A vanadium dopant on a Ti site in CoNiSi3Ti in R3m, No. 160 (biaxially strained by -1% in the ordered crystal's own (0001) plane, 1 out of 4) was studied in LAK (remark: doubtful), where its density of states within about 0.4 eV of the Fermi level equals 0.299 states/eV per atom.

Within SCAN, ordered Li2AuSi0.5Sn0.5 in R3m, No. 160 is found to have a density of states within about 0.4 eV of the Fermi level of 0.236 states/eV per atom.

PtTe2 in P-3m1 was studied in r2SCAN+D3(BJ), where its density of states within about 0.4 eV of the Fermi level equals 0.347 states/eV per atom.

Within r2SCAN meta-GGA, AsB6Ga in C2, No. 5 is found to have a density of states within about 0.4 eV of the Fermi level of 0.122 states/eV per atom.